Simulation summary

trigonal YCuTe2 [P3m1] by r²SCAN => calculated density 6.00 g cm⁻³, energy relative to the most stable decomposition products 31 meV atom⁻¹, crystal binding energy relative to isolated atoms 4.20 eV per atom